With SevenNet-l3i5 (machine-learned potential), we obtain for tetragonal MgLiCuSnS$_{4}$ (I$\bar{4}$, no. 82) ((001)-plane biaxial strain: +1%) a volume of 22.0 Å³ per atom.
Calculations on wurtzite GaN (P6$_{3}$mc, no. 186) (shear strain of +3% between the [0001] and [1$\bar{1}$00] directions) with r2SCAN yield an energy relative to the unstrained cell of 3.088 meV/atom and a shear stress of 2.880 GPa.
With MACE-MPA-0 (machine-learned potential), we obtain for Ca4Ni (Pm-3m) (remark: without LO-TO splitting) a highest zone-center phonon of 197 cm⁻¹.
With revTPSS, we obtain for tetragonal Ca$_{2}$WSeO$_{8}$ (I$\bar{4}$, no. 82) (remark: doubtful: it includes the strain energy of another functional's geometry) an energy of mixing from CaWO4 and CaSeO4 in the I41/a structure of -2.706 meV/atom.
Calculations on cubic MoNiAl$_{2}$ (Fm$\bar{3}$m, no. 225) ((001)-plane biaxial strain: +1%) with HSE03 yield a lowest optical phonon at the zone centre (negative if imaginary) of 186.4 cm⁻¹.
With PET-OMat-S (machine-learned potential), we obtain for WC-type MoN (P-6m2) a formation energy of -0.40 eV per atom. In the lab, MoN (phase not stated) shows a formation enthalpy of -70 kJ/mol, or -0.363 eV/atom.
With HSE06+BSE, we obtain for orthorhombic GeClI (Pnma, no. 62) a refractive index at 589 nm with excitons of 2.849.
Calculations on tetragonal LaAgMg$_{5}$ (P4/mmm, no. 123) with r2SCAN yield a formation energy of -0.06 eV per atom.
With HSE06, we obtain for Ra3CaO4 (Cmmm) a calculated band gap of 2.90 eV.
With AM05, we obtain for Mn4Pt4BiSb3 (P-43m) a magnetic moment of 1.34 μB per atom.
Calculations on MoZr3Nb2N6 (P-6m2) with r2SCAN yield a volume of 11.2 Å³ per atom.
Calculations on orthorhombic In$_{3}$Ga$_{2}$AsBi$_{4}$ (Imm2, no. 44) with r2SCAN yield a density of states within about 0.2 eV of the Fermi level of 0.057 states/eV per atom.
With PBEsol, we obtain for orthorhombic ordered Sn$_{0.25}$Si$_{0.75}$ (Cmcm, no. 63) ((100)-plane biaxial strain: -1.5%) a density of states within about 0.2 eV of the Fermi level of 0.213 states/eV per atom and a mean in-plane stress, positive in tension of -1.673 GPa.
With r2SCAN, we obtain for monoclinic KNaTl$_{2}$I$_{4}$ (P2/m, no. 10) (under uniaxial strain of -3% in the [100] direction) a volume of 41.3 Å³ per atom.
Calculations on AgAlO2 (P63/mmc) with DD-RSH-CAM yield a calculated smallest direct gap of 4.738 eV.
Calculations on orthorhombic ordered Si$_{0.5}$Ge$_{0.125}$Sn$_{0.375}$ (Pmm2, no. 25) ((010)-plane biaxial strain: -0.8%) with GFN1-xTB (tight binding) yield a lowest optical phonon at the zone centre (negative if imaginary) of 28.09 cm⁻¹.
Calculations on monoclinic SrCa$_{2}$Ga$_{2}$As$_{4}$ (C2/m, no. 12) with PET-OMat-S (machine-learned potential) yield a volume of 27.2 Å³ per atom.
Calculations on NbW3Si8 (Pmmm) with r2SCAN yield a phonon-limited resistivity at 300 K of 22.9 μΩ cm.
With PBEsol on HSE06 bands + SOC, we obtain for orthorhombic GaAl$_{2}$P$_{2}$Sb (Imm2, no. 44) an electron mobility at 300 K (mean over directions) of 1211 cm²/(V s) and a hole mobility at 300 K (mean over directions) of 671.3 cm²/(V s).
Calculations on trigonal CdAs$_{2}$O$_{6}$ (P$\bar{3}$1m, no. 162) with GW (G0W0 from r2SCAN) yield a calculated band gap of 4.65 eV.
With SOGGA, we obtain for CdHg5S4Te2 (P3m1) (remark: without LO-TO splitting) a highest zone-center phonon of 274 cm⁻¹.
Calculations on trigonal FePd$_{2}$Al$_{3}$ (P$\bar{3}$m1, no. 164) with HSE06 (remark: not the ground state; doubtful) yield a highest zone-centre vibration of the computed cell of 297.3 cm⁻¹ and an energy of mixing from FeAl and PdAl in the Pm-3m structure of -36.22 meV/atom.
With PBEsol, we obtain for tetragonal Ca$_{2}$CdZnTe$_{4}$ (I$\bar{4}$, no. 82) a volume of 36.2 Å³ per atom.
With PET-OMat-S (machine-learned potential), we obtain for rhombohedral BaTiO3 (R3m) (+1% uniaxial strain along [11-20]) an energy relative to the unstrained cell of 0.207 meV/atom and a uniaxial stress, positive in tension of 0.190 GPa.